DFT results

With r2SCAN+rVV10, we obtain for a surface Zn atom (bonded to H, 2 F and 2 O; 0.9 Å below the adsorbate-free surface's top heavy atom) beside reacted B2H6 (rearranged) on fluorinated wurtzite ZnO(10-10), with 11.9 F per nm² (coverage 0.75 per nm²) (remark: the surface is metastable, as it has a lower form; other products may be lower) a bond length Zn-H of 1.71 Å, a shortest bond length Zn-F of 1.95 Å, a longest bond length Zn-F of 2.18 Å, a shortest bond length Zn-O of 2.02 Å and a longest bond length Zn-O of 2.18 Å.